{"compound": "In7N3Sb4", "space_group": "R3", "method": "r²SCAN", "volume [Å³ per atom]": 24.7}
{"compound": "GaSc3N4", "space_group": "C2/m", "method": "GGA-PBEsol", "volume [Å³ per atom]": 10.8}